Computed values

amorphous In-Ga-Zn oxide (In:Ga:Zn = 1:2:1), Ga atom (bonded to 4 O at 1.84 to 1.91 Å) (the lower in coupling of 2 such), defect-free, quenched sample 6; r2SCAN with semicore states (remark: such values missed their lab check; a learned potential made the glass); ⁷¹Ga QCC (C_Q) 27.0 MHz
β-gallium oxide in No. 12, Li_Ga–Al_Ga center, charge -1, spin 1/2, on the Ga site with 4 O at a mean 1.84 Å and the Ga site with 6 O at a mean 2.00 Å, about C1 symmetry, nucleus: Ga with 6 O at 1.84 to 2.15 Å, 4.28 Å from the atom with the most spin; DD-PBE0 on HSE06 geometries; ⁶⁹Ga quadrupole coupling constant -28.0 MHz; Voronoi atomic spin population ρ 0.000 electrons
Cu on the Si sublattice at the coincidence-site interface of B20 CoSi(001) and O-terminated α-quartz SiO2(0001), solute coverage 1 atom per 1.54 nm², 8:7 coincidence cell, 0° rotation, SiO2 strained 2.9% and 1.8%; r2SCAN meta-GGA (remark: this method missed its lab check; an idealized interface, with no sites tried inside the SiO2; the partner has distorted; r2SCAN probably overstates its magnetism; the host has moments that may be an artifact; the interface was relaxed in a higher electronic state; the conductor would break within itself first; the fracture surfaces are metastable; the bare oxygen-rich face may have a lower form); Rice-Wang change in work of separation per solute atom, solute on the CoSi fracture surface (negative if embrittling) -0.45 eV; ΔW_sep/A, solute on the CoSi fracture surface -0.05 J m-2
loss of one Cl atom from adsorbed SiClF to the Co/Si-terminated CoSi2(110) surface, leaving SiF* and Cl*; r2SCAN+rVV10//rev-vdW-DF2 (remark: not checked against measurements); ΔE of reaction with adsorbates at infinite separation -0.60 eV
ordered GeSe0.75S0.25 in No. 2, Sn_S defect, chemically ordered alloy; DD-RSH-CAM (remark: a further charge may be stable; a lower state may be missing); lowest thermodynamically stable charge state -2 e
amorphous In-Ga oxide (In:Ga = 2:1), O atom (bonded to 3 In at 2.09 to 2.15 Å), defect-free, quenched sample 6; r2SCAN with semicore states (remark: such values missed their lab check; a learned potential made the glass); oxygen-17 quadrupolar coupling C_Q 4.41 MHz
amorphous In-Ga oxide (In:Ga = 1:5), Ga atom (bonded to 4 O; 3.14 Å from the defect) at an O vacancy holding one H (charge -1; as H on metal; the missing O was bonded to 1 In and 2 Ga; nearest metals Ga at 1.7 Å, In at 1.9 Å, Ga at 2.1 Å, Ga at 3.1 Å and Ga at 3.6 Å); r2SCAN meta-GGA (remark: such values missed their lab check; a learned potential made the glass; metals trap two of the electrons, and in HSE06 such forms are almost never as stable as charge +1; the sign means little, as η is near 1); ⁷¹Ga QCC (C_Q) -17.1 MHz; electric-field-gradient (EFG) asymmetry η 0.99
a-In–Ga–Zn–O with cation ratio In:Ga:Zn = 2:1:3, O atom (neighbours Ga at 1.85 Å (which has 4 O), Zn at 1.87 Å (4 O), In at 2.21 Å (5 O)), quenched, defect-free, sample ID 1, 1 eV broadening applied, energy calibrant: measured ZnO peak; LAK with a full core hole on r2SCAN geometries (remark: such values missed their lab check; a learned potential made the glass); O K-edge XANES onset energy at σ = 0.25 Mb 531.65 eV; E_centroid (O K-edge XAS, 528–548 eV) 538.61 eV; position of the 1st of 3 absorption peaks at the O K edge 533.4 eV; position of the 2nd of 3 oxygen K-edge absorption peaks 537.3 eV; position of the 3rd of 3 oxygen K-edge X-ray absorption peaks 539.7 eV
antimony telluride, recoiling Te atom, tetradymite structure, primary knock-on with 6 Sb bonds, 140 atoms at 0 K, r2SCAN+rVV10 cell, initial momentum along [0.66 -1 0.34 -0.02], 48° from the nearest bonded neighbour, 0.9 Å impact parameter on the Te atom 4.2 Å ahead, recoil energy 15.7 eV, single run; r2SCAN molecular dynamics; ΔE_pot at 77.6 fs (relative to the pristine crystal) 6.49 eV; ΔE_pot at 120.57 fs (relative to the pristine crystal) 9.54 eV; ΔE_pot at 178.52 fs (relative to the pristine crystal) 10.28 eV; ΔE_pot at 261.02 fs (relative to the pristine crystal) 11.87 eV; ΔE_pot at 396.02 fs (relative to the pristine crystal) 9.17 eV; ΔE_pot at 591.02 fs (relative to the pristine crystal) 8.77 eV
thermal ALD of NiSi2 on Si-terminated NiSi2(111) from Ni(dmap)2, then SiH3Cl, doses: 10 Pa for 2 s then 100 Pa for 10 s, with 5 s purges, dmap: 1-dimethylamino-2-propoxide; a mean-field microkinetic model on optB88-vdW//rev-vdW-DF2 (worse than guessing on published processes) (remark: this model missed its lab check; growth from the precursor alone may be false; the model has no sink for the precursor's carbon, so any that stays limits growth; saturation is unsure, as dense layers rebuild the surface; no growth of NiSi2, with solid SiO2 favoured; that may be false, as this functional puts deposition too far uphill); net Si growth per cycle at 400 °C 0.00 atoms/nm²
amorphous SiO2 on amorphous InGaZnO4, Si atom (bonded to 4 O at 1.61 to 1.67 Å; 4.1 Å from the defect's centre; 1.2 Å into the amorphous SiO2 from the interface) at an O vacancy with added N (charge +5; 0.9 Å into the amorphous InGaZnO4 from the interface) in a stack; PBEsol ΔSCF on HSE06 geometries (remark: atoms' shifts narrowly missed their lab check; one small model of the interface; includes a wider rearrangement of the stack; an unsure alignment; atoms move off their sites; the frozen core made Si's shifts 12% too large in test molecules); change in the same atom's Si 2p binding energy on introducing the defect 1.28 eV; Si 2p core-level shift in the initial-state approximation, with respect to the same atom in the absence of the defect 1.17 eV; final-state (screening) contribution to the Si 2p binding energy shift relative to the same atom in the defect-free structure 0.11 eV
hydroxylated monoclinic HfO2(001), with 7.6 bridging OH per nm², band of the antisymmetric Hf-O stretch of OH bonded to two Hf (4 modes per cell) at the reacting site after the step O-H* + MoO2Cl2 → O-MoO2Cl* + HCl, 1.1 nm² cell; rev-vdW-DF2 (remark: the product may have lower forms); mean bond distance of the stretching bonds 2.119 Å